DFT results

Crystal, Symmetry, Case, Method, Remark, Result
MgO, Fm-3m, "Li on Mg's site, charge -1, atom: Mg with 6 O at 2.04 to 2.11 Å, 4.2 Å from the defect", PBEsol ΔSCF on r2SCAN geometries, "such values missed their lab check, which had only other elements; the frozen core may make Mg's shifts 10 to 20% too large", Mg 2p core-electron binding energy shift (ΔCEBE) relative to the pristine lattice -0.45 eV
diamond (C), -, "pair made of substitutional Mg and substitutional Al, charge -1, atom: Mg with 9 C at 1.82 to 2.10 Å and 1 Al at 2.19 Å, part of the defect", r2SCAN ΔSCF, "such values missed their lab check, which had only other elements; one k-point can split like atoms by about 0.3 eV; the frozen core may make Mg's shifts 10 to 20% too large", "Mg 2p binding energy minus that of magnesium substituting for carbon in charge state -2 3.71 eV; initial-state term of ΔE_B(Mg 2p) (reference: Mg on the C site, defect charge -2) 3.63 eV; final-state contribution to the Mg 2p core-level shift relative to Mg on the C site in charge state -2 0.08 eV"
bixbyite In2O3, Ia-3, "pair made of Zn incorporated on the In sublattice and Mg incorporated on the In sublattice, charge 0, on the In site with 6 O at 2.13 to 2.23 Å, atom: Mg with 6 O at 2.04 to 2.12 Å, part of the defect", r2SCAN ΔSCF, "such values missed their lab check, which had only other elements; the frozen core may make Mg's shifts 10 to 20% too large", "Mg 2p binding energy minus that of magnesium substituting for indium in charge state -1 0.38 eV; initial-state term of ΔE_B(Mg 2p) (reference: Mg on the In site, defect charge -1) 0.38 eV; final-state contribution to the Mg 2p core-level shift relative to Mg on the In site in charge state -1 0.00 eV"